Relaxed structures from a DFT study of a Ga vacancy near the interface of Al2O3 on As-terminated In0.5Ga0.5As(001)

They can include metastable forms and reference structures, such as a clean host or a free molecule. Learned potentials proposed many of the starting structures, and made any amorphous part.

A periodic cell (Al58As56Ga23H4In24O81, charge +3), relaxed in r2SCAN:
246
Lattice="11.849 0 0 0 11.7451 0 -0.5169 -0.4714 31.2563" pbc="T T T"
As 7.939 2.106 0.212
As 4.123 4.773 0.192
As 0.598 6.597 0.228
As 8.287 7.844 0.205
As 0.923 0.754 0.29
As 10.623 4.898 0.325
H 5.205 5.828 0.365
As 9.711 9.845 0.618
As 3.73 9.554 0.946
In 6.204 8.954 1.409
In -0.025 2.883 1.542
In 5.705 3.049 1.617
Ga 8.583 0.147 1.745
Ga 2.455 5.84 1.676
In 11.75 8.651 1.81
Ga 9.084 6.015 1.859
Ga 2.56 11.686 1.865
As 3.863 7.671 2.687
As 7.376 4.555 3.025
As 4.133 1.481 3.067
As 10.075 1.594 3.101
As 1.414 4.305 3.245
As 7.351 10.359 3.259
As 1.247 10.289 3.364
As 10.171 7.417 3.488
Ga 2.854 2.958 4.648
Ga 8.677 3.01 4.599
In 5.854 5.928 4.647
In 5.67 0.062 4.66
In 11.544 0.165 4.737
Ga 2.712 8.85 4.658
In 11.712 5.773 4.782
Ga 8.752 8.931 4.765
As 7.315 1.536 6.07
As 1.413 1.605 6.148
As 4.162 4.5 6.079
As 1.452 7.332 6.144
As 7.328 7.452 6.146
As 4.095 10.313 6.111
As 10.009 4.392 6.184
As 10.068 10.372 6.223
Ga 2.765 0.1 7.556
Ga 8.668 0.092 7.605
In 5.766 3.007 7.594
Ga 2.749 5.879 7.628
Ga 8.678 5.906 7.642
In 11.649 8.778 7.605
In 5.716 8.893 7.616
In 11.689 3.07 7.743
As 1.372 10.375 8.985
As 4.127 1.548 9.056
As 10.072 1.492 9.059
As 7.308 4.451 9.12
As 4.167 7.296 9.062
As 10.062 7.335 9.1
As 7.31 10.366 9.055
As 1.364 4.633 9.263
Ga 3.074 9.136 10.158
Ga 2.726 2.986 10.544
Ga 8.763 2.981 10.525
Ga 8.682 8.859 10.488
In 11.613 0.007 10.575
In 5.771 0.1 10.558
In 5.699 5.871 10.67
In -0.107 6.282 10.944
As 1.397 1.48 11.975
As 7.424 1.522 12.006
As 10.169 4.362 11.995
As 7.388 7.304 11.997
As 4.247 10.193 11.959
As 10.092 10.205 12.002
As 4.146 4.286 12.148
In -0.121 8.361 13.052
Ga 2.743 -0.128 13.271
Ga 8.691 5.706 13.415
Ga 8.775 0.004 13.453
As 2.522 5.652 13.487
In 5.767 8.639 13.547
In 5.839 2.83 13.635
In -0.19 2.858 13.575
As 1.369 10.048 14.54
As 4.157 1.192 14.759
As 10.057 7.146 14.781
As 4.026 7.009 14.886
As 7.427 10.272 14.851
As 10.146 1.344 15.103
As 7.373 4.407 15.075
As 1.442 4.158 15.215
Ga 2.808 8.816 16.128
Ga 8.82 8.751 16.231
Ga 2.84 2.387 16.443
In -0.084 11.378 16.428
In 5.633 11.491 16.363
Ga 8.726 2.891 16.499
In 11.518 5.779 16.478
In 5.548 5.644 16.594
As 6.585 7.923 17.445
As 0.762 7.969 17.443
H 8.43 0.27 17.719
As 2.094 0.419 17.69
As 4.605 9.509 17.738
As 7.323 1.309 17.765
As 4.575 3.468 17.754
As 10.637 9.441 17.865
As 10.002 4.464 18.238
H 1.143 7.734 18.891
Al 3.004 3.908 19.429
O 9.605 11.441 19.721
O 1.399 4.618 19.768
O 6.853 5.857 19.81
O -0.004 1.898 19.92
Al -0.16 3.688 19.877
Al 6.888 7.797 19.874
Al 1.561 0.964 20.001
Al 8.613 5.664 19.957
Al 7.455 1.684 20.206
O 6.91 9.575 20.151
O 4.543 0.265 20.292
O 8.76 7.441 20.364
Al 10.401 0.993 20.474
O 9.129 2.277 20.516
O 2.749 2.384 20.474
Al 8.333 10.603 20.49
O 3.805 5.106 20.567
Al 4.463 1.878 20.746
O 6.064 2.712 20.712
Al 5.656 10.781 20.7
Al 5.453 5.703 20.874
O 7.153 0.107 20.989
Al 2.114 5.779 21.065
O 5.428 7.472 21.083
O 1.146 -0.191 21.238
O 2.608 7.452 21.451
O 11.155 3.785 21.612
O 8.728 4.9 21.583
Al 9.838 8.179 21.635
O 0.366 6.318 21.656
O -0.31 8.829 21.831
O 9.12 9.803 21.858
Al 9.326 3.268 22.009
Al 4.118 8.257 22.035
O 4.729 9.975 22.046
O 10.505 0.68 22.261
Al 0.66 10.339 22.339
O 6.218 5.069 22.4
Al 1.051 7.787 22.435
O 4.352 2.584 22.483
Al 6.141 3.264 22.452
O 1.989 4.716 22.538
O 7.774 2.509 22.639
Al 0.181 4.912 22.678
Al 2.716 3.183 22.87
Al 7.903 5.83 22.906
O 9.258 7.097 22.958
O 1.927 9.338 23.056
Al 9.744 10.802 23.175
Al 11.409 1.791 23.324
O 1.24 2.37 23.34
Al 4.774 10.906 23.603
O 5.885 0.678 23.729
O 10.088 2.938 23.678
O 4.075 7.662 23.753
O 11.409 10.651 23.796
O 8.473 -0.051 23.986
Al 7.48 1.403 23.981
O 3.527 0.431 24.162
O 7.075 6.994 24.245
O 1.152 7.29 24.178
O 6.067 3.094 24.308
Al 4.636 1.852 24.448
O 8.286 4.792 24.381
O 11.439 5.1 24.376
O 6.114 9.94 24.393
O 9.051 9.369 24.53
Al 8.81 7.649 24.592
Al 2.549 8.514 24.601
O 3.226 3.219 24.665
Al 5.384 7.141 24.806
Al 9.928 4.231 24.901
O 3.756 9.892 24.9
Al 7.712 10.381 24.939
O -0.048 1.301 25
Al 6.64 4.573 25.092
Al 1.499 2.277 25.251
O 5.078 5.437 25.289
Al 0.716 6.087 25.422
Al -0.137 11.353 25.38
Al 3.002 11.354 25.714
O 7.923 1.601 25.773
Al 3.568 4.561 25.827
O 9.651 6.916 25.898
O 2.392 5.809 25.98
Al 5.317 9.793 26.019
O 1.337 10.632 25.969
O 2.447 1.198 26.328
O 4.96 1.812 26.265
O 0.972 3.533 26.313
O 5.339 8.039 26.364
O 2.221 8.334 26.387
O 10.357 -0.025 26.514
O 9.845 3.396 26.451
Al 9.551 1.603 26.579
O 7.114 10.236 26.593
Al 6.572 2.24 26.723
O 6.788 4.013 26.74
O 4.353 10.954 26.993
O 0.245 6.606 27.142
Al 10.343 7.643 27.318
O 11.168 9.216 27.332
O 3.572 3.744 27.438
Al 1.154 9.457 27.405
Al 3.537 1.928 27.534
Al 2.2 6.879 27.518
Al 1.108 3.514 28.037
Al 10.7 10.815 28.032
Al 5.216 7.533 28.078
O 3.873 6.415 28.245
O 8.536 8.362 28.165
Al 7.759 9.939 28.213
Al 9.697 3.64 28.294
Al 6.748 4.758 28.334
O 6.913 1.889 28.384
O 9.405 1.853 28.37
O 6.616 6.514 28.455
O 0.554 11.041 28.461
O 1.909 2.027 28.69
O 11.355 4.066 28.66
O 1.754 5.159 28.68
O 9.092 11.034 28.738
Al 4.774 11.092 28.739
O 8.444 4.817 28.754
O 10.237 6.69 28.826
O 1.818 8.34 28.758
O 4.468 1.216 28.922
Al -0.048 5.795 28.948
O 4.711 8.998 28.944
Al 3.633 4.772 28.955
Al 8.42 6.772 29.049
O 6.586 11.019 29.053
Al 8.04 0.732 29.193
O 5.442 3.991 29.225
Al 1.631 0.372 29.449
O 3.051 10.898 29.464
Al 5.704 2.248 29.656
Al 3.082 9.114 29.717
H 9.608 9.572 30.445

A periodic cell (Al58As56Ga23H4In24O81, charge +3), relaxed in r2SCAN:
246
Lattice="11.849 0 0 0 11.7451 0 -0.5169 -0.4714 31.2563" pbc="T T T"
As 7.979 2.06 0.222
As 4.154 4.7 0.184
As 0.635 6.535 0.23
As 8.336 7.78 0.233
As 0.97 0.71 0.316
As 10.678 4.816 0.331
H 5.24 5.753 0.348
As 9.771 9.782 0.612
As 3.812 9.544 0.914
In 6.253 8.844 1.478
In 0.051 2.833 1.577
In 5.764 2.984 1.633
Ga 8.649 0.076 1.75
Ga 2.512 5.784 1.665
In 11.814 8.59 1.809
Ga 9.17 5.947 1.871
Ga 2.634 11.619 1.851
As 3.935 7.644 2.602
As 7.482 4.462 3.028
As 4.234 1.384 3.071
As 10.168 1.497 3.109
As 1.53 4.236 3.263
As 7.457 10.266 3.285
As 1.347 10.198 3.352
As 10.277 7.331 3.499
Ga 8.795 2.912 4.609
Ga 2.835 8.766 4.638
In 5.785 -0.019 4.682
In 11.646 0.049 4.728
Ga 2.978 2.856 4.653
In -0.003 5.71 4.8
In 6.121 5.72 4.836
Ga 8.877 8.836 4.795
As 1.577 1.413 6.119
As 7.454 1.432 6.092
As 4.295 4.387 6.112
As 4.246 10.174 6.107
As 10.166 4.288 6.175
As 1.592 7.266 6.155
As 7.54 7.354 6.253
As 10.212 10.258 6.259
Ga 2.902 -0.104 7.591
Ga 8.811 -0.017 7.633
In -0.006 2.877 7.641
In 5.921 2.903 7.629
Ga 2.941 5.852 7.64
Ga 8.927 5.801 7.716
In -0.011 8.726 7.676
In 5.84 8.771 7.666
As 4.275 1.387 9.006
As 10.25 1.382 9.065
As 1.608 4.363 9.088
As 7.521 4.35 9.12
As 4.316 7.24 9.115
As 1.572 10.206 9.137
As 7.497 10.216 9.077
As 10.343 7.222 9.233
In 5.91 -0.018 10.494
Ga 3.027 2.903 10.528
Ga 8.96 2.884 10.52
In -0.042 -0.064 10.602
In 5.798 5.66 10.627
Ga 2.999 8.744 10.57
Ga 8.841 8.717 10.56
In 0.182 5.753 10.81
As 7.539 1.449 11.912
As 4.33 10.245 11.94
As 1.499 1.537 11.993
As 7.402 7.25 11.969
As 10.214 10.167 12.026
As 10.29 4.269 12.13
As 4.109 4.374 12.116
As 1.866 7.336 12.339
Ga 2.848 -0.049 13.254
In 5.896 2.916 13.312
Ga 8.748 -0.08 13.391
Ga 8.765 5.764 13.378
In 5.719 8.626 13.482
In -0.04 8.717 13.553
In -0.119 2.71 13.755
As 3.634 7.156 14.442
As 4.423 1.195 14.636
As 7.454 10.167 14.799
As 1.454 10.444 14.825
As 7.322 4.464 14.927
As 10.128 7.111 14.866
As 9.926 1.329 15.056
As 1.072 3.575 16.028
Ga 2.847 8.874 16.052
Ga 3.295 2.545 16.218
Ga 8.827 8.719 16.24
In 5.393 5.772 16.258
In 5.746 11.449 16.312
Ga 8.572 2.962 16.448
In 11.49 11.485 16.441
In 11.475 5.776 16.713
As 1.482 1.392 17.438
As 6.512 7.919 17.392
As 0.803 8.017 17.46
As 4.607 9.523 17.708
H 8.41 0.396 17.753
As 7.252 1.379 17.777
As 4.653 3.733 17.756
As 10.647 9.453 17.911
As 9.839 4.492 18.307
H 1.207 7.873 18.915
Al 2.927 3.968 19.376
O 9.526 -0.268 19.735
O 1.317 4.656 19.778
O 6.754 5.899 19.818
Al -0.271 3.769 19.897
Al 6.792 7.816 19.858
Al 1.457 1.128 19.989
O -0.122 1.976 20.016
Al 8.506 5.695 19.982
O 6.836 9.599 20.111
Al 7.363 1.72 20.219
O 4.444 0.289 20.25
O 2.717 2.428 20.401
O 8.669 7.476 20.364
Al 10.297 1.032 20.509
Al 8.25 10.629 20.491
O 9.032 2.306 20.553
O 3.72 5.132 20.566
O 5.962 2.727 20.731
Al 5.565 10.8 20.657
Al 4.375 1.878 20.801
Al 5.36 5.743 20.883
O 7.055 0.128 20.97
O 1.122 -0.171 21.105
Al 2.039 5.808 21.072
O 5.338 7.516 21.072
O 2.537 7.483 21.447
O 11.055 3.868 21.637
O 8.62 4.937 21.605
Al 9.774 8.209 21.62
O 0.293 6.368 21.66
O 11.481 8.882 21.802
O 9.048 9.83 21.854
Al 9.243 3.319 22.032
Al 4.038 8.3 22.035
O 4.667 10.014 22.035
O 10.468 0.703 22.275
Al 0.625 10.396 22.274
O 6.124 5.108 22.41
Al 0.985 7.839 22.427
O 4.252 2.612 22.5
Al 6.058 3.302 22.467
O 1.905 4.758 22.559
O 7.695 2.55 22.655
Al 0.097 4.978 22.695
Al 2.648 3.25 22.943
Al 7.822 5.879 22.925
O 9.219 7.124 22.953
O 1.882 9.387 23.023
Al 9.704 10.805 23.181
Al 11.342 1.828 23.351
O 1.187 2.383 23.355
Al 4.733 10.933 23.601
O 5.829 0.713 23.714
O 10.017 2.97 23.696
O 4.017 7.686 23.746
O 11.389 10.685 23.767
O 8.428 -0.028 23.971
Al 7.428 1.422 23.981
O 3.479 0.451 24.168
O 7.03 7.059 24.22
O 1.089 7.345 24.174
O 5.987 3.124 24.312
O 8.218 4.833 24.399
O 11.381 5.139 24.399
O 6.079 9.981 24.39
Al 4.583 1.87 24.468
O 9.031 9.405 24.516
Al 8.781 7.683 24.588
Al 2.496 8.554 24.596
O 3.175 3.245 24.699
Al 5.335 7.163 24.792
Al 9.866 4.27 24.923
O 3.718 9.91 24.891
Al 7.681 10.406 24.939
O -0.11 1.322 25.019
Al 6.584 4.573 25.117
Al 1.446 2.281 25.28
O 5.04 5.464 25.301
Al 0.667 6.138 25.427
Al -0.176 11.359 25.369
Al 2.968 -0.38 25.72
O 7.879 1.612 25.771
Al 3.528 4.588 25.853
O 9.616 6.948 25.897
O 2.343 5.828 25.97
Al 5.288 9.805 26.016
O 1.301 10.639 25.954
O 2.413 1.205 26.339
O 4.927 1.818 26.276
O 0.93 3.537 26.333
O 5.307 8.051 26.35
O 2.187 8.347 26.383
O 10.31 -0.031 26.501
O 9.796 3.413 26.459
Al 9.52 1.612 26.572
O 7.094 10.225 26.59
Al 6.538 2.237 26.75
O 6.751 4.01 26.753
O 4.33 10.97 26.983
O 0.212 6.624 27.149
Al 10.3 7.657 27.336
O 11.139 9.225 27.337
O 3.543 3.752 27.447
Al 1.124 9.468 27.41
Al 2.169 6.891 27.522
Al 3.506 1.935 27.553
Al 10.674 10.825 28.029
Al 1.086 3.521 28.053
Al 5.197 7.535 28.065
O 3.853 6.416 28.232
O 8.518 8.357 28.172
Al 7.739 9.934 28.215
Al 9.676 3.635 28.312
Al 6.731 4.762 28.345
O 9.39 1.845 28.363
O 6.897 1.89 28.404
O 0.53 11.056 28.45
O 6.597 6.519 28.453
O 1.89 2.032 28.701
O 11.333 4.071 28.662
O 1.734 5.17 28.679
O 9.072 11.026 28.743
Al 4.756 11.095 28.732
O 8.425 4.815 28.769
O 10.217 6.691 28.838
O 1.798 8.347 28.756
O 4.454 1.22 28.929
O 4.697 9.006 28.917
Al 3.616 4.776 28.965
Al -0.069 5.799 28.96
O 6.566 11.019 29.043
Al 8.401 6.769 29.072
Al 8.025 0.723 29.201
O 5.429 3.989 29.224
O 3.033 10.897 29.44
Al 1.616 0.368 29.455
Al 5.687 2.25 29.682
Al 3.074 9.115 29.709
H 9.673 9.485 30.435

A periodic cell (Al58As56Ga23H4In24O81, charge +3), relaxed in r2SCAN:
246
Lattice="11.849 0 0 0 11.7451 0 -0.5169 -0.4714 31.2563" pbc="T T T"
As 7.955 2.056 0.209
As 4.161 4.741 0.201
As 0.638 6.58 0.234
As 8.322 7.81 0.229
As 0.959 0.737 0.315
As 10.671 4.877 0.349
H 5.245 5.8 0.332
As 9.753 9.815 0.626
As 3.789 9.568 0.926
In 6.239 8.885 1.483
In 0.035 2.874 1.574
In 5.762 3.038 1.658
Ga 2.51 5.832 1.681
Ga 8.63 0.115 1.772
In 11.805 8.642 1.826
Ga 9.158 6.007 1.891
Ga 2.621 11.667 1.864
As 3.92 7.69 2.646
As 4.204 1.454 3.095
As 10.143 1.562 3.122
As 7.464 4.533 3.057
As 1.498 4.293 3.271
As 7.418 10.323 3.299
As 1.327 10.267 3.378
As 10.252 7.402 3.522
Ga 8.777 2.991 4.635
In 5.754 0.052 4.705
Ga 2.942 2.938 4.684
Ga 2.81 8.842 4.678
In 11.627 0.137 4.756
In -0.025 5.779 4.817
In 6.07 5.825 4.836
Ga 8.846 8.918 4.818
As 7.415 1.522 6.11
As 4.238 4.505 6.131
As 1.529 1.523 6.172
As 10.131 4.386 6.21
As 1.547 7.351 6.185
As 4.209 10.27 6.152
As 7.484 7.458 6.278
As 10.171 10.356 6.28
Ga 2.864 0.007 7.634
In 5.87 3.013 7.622
Ga 8.772 0.088 7.66
In -0.047 3.003 7.712
Ga 8.88 5.917 7.738
Ga 2.89 5.965 7.699
In -0.051 8.829 7.698
In 5.801 8.88 7.731
As 4.228 1.525 9.034
As 10.188 1.494 9.107
As 7.446 4.475 9.116
As 7.459 10.346 9.138
As 1.548 4.513 9.183
As 4.241 7.375 9.188
As 1.521 10.311 9.169
As 10.286 7.362 9.268
In 5.864 0.136 10.536
Ga 8.864 3.016 10.519
In -0.083 0.05 10.627
Ga 2.982 3.024 10.591
Ga 8.803 8.846 10.632
In 5.752 5.785 10.655
Ga 2.938 8.902 10.661
In 0.103 5.944 10.9
As 1.457 1.62 12.016
As 7.453 1.616 11.975
As 7.332 7.396 12.005
As 4.296 10.399 12.005
As 10.175 4.404 12.099
As 10.175 10.339 12.116
As 4.05 4.539 12.158
As 1.796 7.617 12.555
Ga 2.899 0.161 13.332
In 5.816 3.084 13.399
Ga 8.706 5.91 13.387
Ga 8.703 0.117 13.451
In 5.717 8.814 13.552
In -0.08 3 13.691
In -0.178 8.963 13.808
As 3.647 7.354 14.535
As 4.281 1.469 14.778
As 7.403 10.365 14.885
As 9.961 1.574 15.028
As 1.478 4.555 15.048
As 7.301 4.61 14.98
As 10.016 7.224 14.963
As 1.663 10.775 15.24
Ga 2.702 2.76 16.149
In 5.261 5.793 16.272
Ga 8.663 8.777 16.307
Ga 2.843 8.926 16.294
In 5.617 -0.127 16.357
Ga 8.578 3.102 16.477
In 11.554 5.742 16.555
In 11.064 -0.129 16.659
As 1.617 0.725 17.262
As 6.431 7.935 17.415
As 0.709 8.034 17.504
As 4.473 3.647 17.584
H 8.391 0.467 17.678
As 7.251 1.472 17.754
As 4.657 9.634 17.857
As 10.517 9.418 17.969
As 9.967 4.47 18.269
H 1.073 7.886 18.97
Al 2.967 3.898 19.344
O 9.519 11.441 19.698
O -0.005 1.811 19.835
O 1.357 4.559 19.763
O 6.815 5.801 19.781
Al 1.565 0.843 19.872
Al -0.19 3.616 19.859
Al 6.836 7.723 19.852
Al 8.575 5.611 19.956
O 6.885 9.491 20.134
Al 7.4 1.659 20.198
O 2.738 2.268 20.175
O 4.396 0.182 20.295
O 8.707 7.389 20.345
Al 10.373 0.957 20.453
O 9.094 2.231 20.51
Al 8.262 10.568 20.467
O 3.756 5.027 20.558
Al 5.544 10.677 20.572
Al 4.372 1.798 20.743
O 5.963 2.648 20.686
Al 5.406 5.636 20.837
O 7.037 0.054 20.884
O 5.371 7.403 21.048
O 1.137 -0.317 21.09
Al 2.07 5.712 21.055
O 2.56 7.385 21.436
O 11.142 3.68 21.612
O 8.699 4.855 21.587
O 0.312 6.258 21.639
Al 9.791 8.137 21.602
O -0.35 8.774 21.799
O 9.09 9.774 21.819
Al 9.277 3.217 21.999
Al 4.074 8.192 22.015
O 4.688 9.903 22.008
O 10.521 0.645 22.228
Al 0.635 10.283 22.275
O 4.233 2.553 22.433
Al 6.06 3.212 22.423
O 6.172 5.014 22.368
Al 1.004 7.729 22.417
O 1.936 4.677 22.548
O 7.705 2.457 22.591
Al 0.125 4.862 22.667
Al 7.854 5.79 22.896
O 9.225 7.056 22.933
Al 2.68 3.194 22.986
O 1.888 9.284 23.024
Al 9.719 10.74 23.156
Al 11.372 1.771 23.316
O 1.219 2.322 23.373
Al 4.744 10.852 23.559
O 5.842 0.643 23.686
O 10.023 2.89 23.671
O 4.039 7.601 23.735
O 11.396 10.61 23.752
O 8.444 -0.087 23.939
Al 7.439 1.361 23.951
O 3.498 0.377 24.153
O 7.045 6.971 24.206
O 1.111 7.24 24.162
O 6.004 3.045 24.272
O 8.233 4.747 24.373
O 11.398 5.044 24.369
O 6.089 9.913 24.368
Al 4.605 1.784 24.47
O 9.033 9.34 24.488
Al 8.785 7.616 24.566
Al 2.514 8.464 24.581
O 3.221 3.178 24.708
Al 5.357 7.093 24.786
Al 9.878 4.19 24.896
O 3.728 9.835 24.873
Al 7.69 10.348 24.913
O -0.112 1.253 24.997
Al 6.598 4.499 25.088
Al 1.441 2.205 25.285
O 5.058 5.392 25.287
Al 0.678 6.043 25.415
Al -0.172 11.291 25.353
O 7.892 1.55 25.746
Al 2.979 11.291 25.702
Al 3.554 4.527 25.859
O 9.627 6.885 25.873
O 1.306 10.581 25.948
O 2.356 5.755 25.968
Al 5.297 9.744 25.994
O 2.428 1.137 26.325
O 4.946 1.751 26.269
O 0.936 3.473 26.328
O 5.324 7.99 26.342
O 9.811 3.348 26.438
O 2.19 8.282 26.369
O 10.317 -0.098 26.487
Al 9.531 1.546 26.555
O 7.103 10.179 26.567
Al 6.557 2.171 26.736
O 6.76 3.946 26.733
O 4.336 10.901 26.969
O 0.218 6.554 27.134
Al 10.311 7.592 27.313
O 11.146 9.162 27.322
O 3.553 3.691 27.449
Al 1.131 9.407 27.398
Al 3.513 1.874 27.545
Al 2.172 6.83 27.511
Al 10.678 10.761 28.016
Al 1.088 3.467 28.051
Al 5.2 7.481 28.061
O 3.857 6.357 28.217
O 8.517 8.304 28.151
Al 7.741 9.884 28.195
O 9.397 1.791 28.346
Al 9.681 3.581 28.286
Al 6.735 4.702 28.33
O 6.907 1.831 28.39
O 6.599 6.461 28.452
O 0.528 10.996 28.45
O 1.894 1.974 28.685
O 11.333 4.017 28.663
O 1.736 5.11 28.68
O 1.805 8.291 28.745
Al 4.758 11.035 28.72
O 9.075 10.975 28.728
O 8.43 4.758 28.751
O 10.216 6.639 28.822
O 4.461 1.161 28.917
O 4.693 8.948 28.918
Al 3.622 4.724 28.966
Al -0.07 5.747 28.965
O 6.57 10.962 29.03
Al 8.402 6.725 29.063
Al 8.033 0.672 29.196
O 5.433 3.931 29.216
Al 1.611 0.318 29.448
O 3.03 10.848 29.427
Al 5.696 2.191 29.668
Al 3.07 9.068 29.71
H 9.654 9.534 30.452

A periodic cell (Al58As56Ga23H4In24O81, charge +2, net moment 1 μB), relaxed in r2SCAN:
246
Lattice="11.849 0 0 0 11.7451 0 -0.5169 -0.4714 31.2563" pbc="T T T"
As 7.944 2.092 0.224
As 4.146 4.75 0.215
As 0.93 0.779 0.259
As 8.16 7.759 0.276
As 10.691 4.933 0.414
H 5.237 5.8 0.361
As 0.71 6.594 0.467
As 9.612 9.749 0.628
As 4.007 9.977 0.646
In -0.022 2.847 1.566
Ga 2.651 -0.02 1.745
Ga 8.554 0.071 1.74
In 5.773 3.037 1.668
In 5.999 8.693 1.697
Ga 2.619 5.76 1.876
Ga 9.062 6.01 1.898
In 11.707 8.687 1.867
As 4.179 1.46 3.082
As 10.109 1.474 3.098
As 7.432 4.502 3.107
As 4.153 7.305 3.127
As 1.44 4.205 3.316
As 1.446 10.195 3.275
As 7.346 10.275 3.284
As 10.191 7.381 3.531
In 11.646 -0.018 4.642
Ga 8.731 2.922 4.586
In 5.771 5.851 4.648
In 5.71 0.019 4.677
Ga 2.896 2.862 4.712
Ga 2.85 8.758 4.7
In 11.767 5.752 4.801
Ga 8.746 8.858 4.813
As 1.472 1.399 6.116
As 7.373 1.47 6.102
As 10.072 4.319 6.155
As 4.23 4.354 6.154
As 1.497 7.308 6.184
As 7.347 7.327 6.151
As 4.166 10.266 6.158
As 10.128 10.299 6.22
Ga 2.803 -0.028 7.637
Ga 8.739 0.023 7.611
In 11.717 2.864 7.595
Ga 2.836 5.813 7.597
Ga 8.731 5.841 7.596
In 5.787 8.815 7.62
In 5.812 2.901 7.653
In -0.107 8.801 7.663
As 4.186 7.296 9.019
As 4.178 1.44 9.116
As 10.122 1.431 9.09
As 1.455 4.36 9.052
As 7.412 4.378 9.104
As 10.111 7.301 9.074
As 7.389 10.291 9.068
As 1.446 10.316 9.151
In 11.65 5.751 10.535
In 5.788 5.883 10.497
Ga 2.873 8.782 10.462
Ga 8.763 8.822 10.518
In 5.818 -0.008 10.581
Ga 2.776 2.907 10.563
Ga 8.794 2.899 10.551
In -0.121 0.084 10.667
As 1.46 7.303 11.878
As 7.365 7.334 11.942
As 7.411 1.494 12.04
As 4.219 4.383 11.99
As 4.217 10.189 11.951
As 10.137 10.259 12.018
As 10.154 4.262 12.094
As 1.383 1.662 12.192
Ga 2.76 -0.083 13.266
Ga 8.666 5.773 13.323
As 2.608 5.703 13.37
Ga 8.834 0.057 13.499
In -0.192 8.671 13.462
In 5.815 8.754 13.492
In 5.824 2.925 13.59
In -0.098 3.197 14.012
As 4.232 1.182 14.739
As 4.056 7.133 14.738
As 1.437 10.25 14.736
As 9.986 7.128 14.799
As 7.524 10.256 14.863
As 7.414 4.422 15.04
As 10.184 1.379 15.199
In 11.543 5.41 16.085
Ga 2.801 8.783 16.151
Ga 8.806 8.687 16.298
In 5.723 11.439 16.338
In 5.537 5.694 16.411
Ga 8.729 2.919 16.567
In -0.124 11.379 16.57
Ga 3.131 1.915 16.728
As 0.765 7.67 17.228
As 6.554 7.911 17.447
As 4.481 3.591 17.705
As 4.596 9.52 17.746
H 8.399 0.336 17.784
As 7.271 1.352 17.79
As 2.101 0.142 17.923
As 10.735 9.241 17.864
As 9.995 4.522 18.202
H 1.168 7.34 18.653
Al 2.972 3.925 19.439
O 9.642 11.408 19.697
Al -0.198 3.7 19.837
O 1.371 4.624 19.761
O 6.837 5.864 19.794
O -0.016 1.904 19.912
Al 8.598 5.671 19.94
Al 6.881 7.806 19.872
Al 1.551 0.989 20.097
O 6.913 9.589 20.129
Al 7.423 1.712 20.226
O 4.55 0.291 20.317
O 8.736 7.449 20.376
Al 10.385 0.99 20.467
O 9.112 2.272 20.501
O 2.742 2.41 20.488
Al 8.341 10.613 20.473
O 3.786 5.132 20.55
O 6.029 2.743 20.713
Al 5.661 10.793 20.693
Al 4.444 1.892 20.791
Al 5.44 5.721 20.858
O 7.162 0.117 20.976
Al 2.093 5.812 21.036
O 5.42 7.491 21.063
O 1.13 -0.12 21.358
O 2.603 7.484 21.417
O 11.122 3.811 21.57
O 8.709 4.914 21.571
O 0.349 6.359 21.601
Al 9.828 8.193 21.641
O -0.327 8.859 21.851
O 9.101 9.816 21.857
Al 9.31 3.278 21.988
Al 4.115 8.279 22.017
O 4.729 9.992 22.037
O 10.473 0.691 22.255
O 6.204 5.098 22.385
Al 1.053 7.814 22.406
Al 0.632 10.362 22.392
O 4.329 2.627 22.498
Al 6.126 3.3 22.455
O 1.953 4.743 22.507
O 7.751 2.518 22.613
Al 0.142 4.949 22.614
Al 2.688 3.226 22.883
Al 7.897 5.856 22.894
O 9.265 7.112 22.969
O 1.91 9.355 23.057
Al 9.706 10.799 23.197
Al 11.385 1.792 23.324
O 1.213 2.399 23.345
Al 4.761 10.934 23.598
O 5.859 0.717 23.717
O 10.067 2.949 23.652
O 4.079 7.679 23.725
O 11.375 10.687 23.824
O 8.448 -0.024 23.997
Al 7.454 1.431 23.981
O 3.511 0.472 24.142
O 1.206 7.255 24.111
O 7.068 7.019 24.212
O 6.068 3.124 24.299
O 11.415 5.121 24.308
Al 4.615 1.894 24.446
O 8.283 4.809 24.36
O 6.108 9.983 24.387
O 9.028 9.391 24.515
Al 8.787 7.669 24.605
Al 2.554 8.519 24.586
O 3.206 3.274 24.661
Al 5.38 7.155 24.783
Al 9.925 4.246 24.874
O 3.737 9.921 24.873
O -0.091 1.352 25.023
Al 7.699 10.408 24.967
Al 6.656 4.592 25.096
Al 1.46 2.337 25.247
O 5.099 5.452 25.279
Al 0.789 6.019 25.328
Al -0.172 -0.345 25.403
Al 2.987 -0.345 25.69
O 7.877 1.627 25.778
Al 3.597 4.592 25.835
O 2.452 5.859 25.953
O 9.543 6.924 25.951
Al 5.3 9.814 26.005
O 1.318 10.698 25.963
O 2.422 1.26 26.298
O 4.918 1.922 26.266
O 0.938 3.653 26.254
O 5.32 8.052 26.322
O 9.835 3.413 26.425
O 2.21 8.395 26.363
O 10.277 -0.028 26.485
Al 9.511 1.616 26.571
O 7.09 10.232 26.607
Al 6.541 2.283 26.743
O 6.802 4.048 26.744
O 0.273 6.649 26.919
O 4.389 11.07 26.897
Al 10.565 7.498 27.23
O 11.124 9.195 27.28
Al 1.109 9.509 27.371
Al 3.477 1.995 27.539
O 3.494 3.813 27.463
Al 2.119 6.921 27.491
Al 1.071 3.619 27.992
Al 5.194 7.565 28.047
Al 10.588 10.768 27.996
O 9.358 1.889 28.347
Al 9.668 3.665 28.263
Al 6.739 4.79 28.344
O 3.816 6.48 28.257
Al 7.656 9.985 28.272
O 6.875 1.97 28.409
O 6.574 6.527 28.439
O 8.361 8.429 28.383
O 0.42 11.08 28.414
O 1.824 2.095 28.624
O 11.318 4.063 28.689
O 1.659 5.249 28.709
O 1.744 8.387 28.718
O 9.021 11.075 28.738
Al 4.728 11.192 28.656
O 8.445 4.858 28.764
O 10.302 6.719 28.826
O 4.676 9.093 28.796
O 4.421 1.297 28.915
Al 3.602 4.845 28.981
O 6.514 11.135 29.033
Al 8.413 6.815 29.073
Al 7.991 0.778 29.194
O 5.406 4.046 29.218
O 2.933 10.99 29.171
Al 1.519 0.429 29.348
Al -0.126 5.698 29.339
Al 3.042 9.234 29.566
Al 5.659 2.307 29.686
H 9.506 9.454 30.45
